## BaAuSn3 (I4mm, #107)
vdW-DF3-opt2 results
enthalpy of formation: -0.56 eV atom⁻¹

## Cs2AgTlF6 (Fm-3m, #225)
r2SCAN+SOC results
enthalpy of formation: -2.31 eV atom⁻¹

## SnH (R-3m, #166)
HSE06+D3 results
remark: doubtful: it relaxed to a cell whose proportions differ from the given one's by over 8%
average volume per atom: 20.9 Å³ per atom

## Si7C (P-4m2), +0.5% biaxial strain in the (001) plane
M06-SX results
remark: doubtful
calculated energy gap: 0.24 eV

## B2NP (P-4m2, #115), -1% biaxial strain parallel to (001)
GGA-PBEsol results
lowest Γ-point phonon frequency excluding acoustic modes (imaginary reported as negative): 402.1 1/cm
average lattice thermal conductivity at 300 K: 156.1 W m⁻¹ K⁻¹
phonon thermal conductivity κ_ph in the plane normal to c at 300 K: 156.6 W m⁻¹ K⁻¹
c-axis lattice thermal conductivity at 300 K: 155.2 W m⁻¹ K⁻¹
isotopically pure lattice thermal conductivity κ_pure at 300 K, averaged over x, y and z: 166.2 W m⁻¹ K⁻¹

## AlIn6GaN8 (P3m1, #156), in the ScIn6GaN8 lattice
HISS results
calculated energy gap: 1.66 eV

## AsP (P-3m1, #164), P = 4 GPa
r2SCAN+D4 results
density of electronic states g(E) within roughly 0.2 eV on either side of the Fermi level: 0.147 states/eV per atom

## Pd2SiGe2 (Cm, #8)
GGA-PBEsol results
enthalpy of formation: -0.25 eV atom⁻¹